Formula	Space group	Method	C46 [GPa]
V4Mo5	C2/m	r2SCAN	20.4